Within MVS, a Mn-on-Ge substitution in chalcopyrite ZnGeAs2 (I-42d) (sublattice concentration 1/8) is found to have a total spin moment ms of the cell of 3.013 μ_B and a largest atomic spin magnetic moment of 3.878 μ_B.
A Fe-on-Mn substitution in Ruddlesden-Popper Mn2Sr3O7 (sublattice concentration 1/8) was studied in r2SCAN meta-GGA (remark: not the ground state), where its total spin moment ms of the cell equals 25 μ_B and its largest atomic spin magnetic moment equals 3.106 μ_B.
Within DFT (PBEsol), a neutral vanadium antisite on the I site (next to 1 Cd and 2 V) in a sheet of CdVI4 (36-atom supercell) (remark: doubtful) is found to have a total spin moment ms of the cell of 16 μ_B and a largest atomic spin magnetic moment of 2.661 μ_B.
Within r2SCAN meta-GGA, a neutral Ga antisite on the P site in Al2Ga4PAs5 (R3) (48-atom supercell) (remark: doubtful: the moment doesn't fit the electron count, so bands are partly filled on this k-mesh) is found to have a total spin moment ms of the cell of 1.5 μ_B and a largest atomic spin magnetic moment of 0.172 μ_B.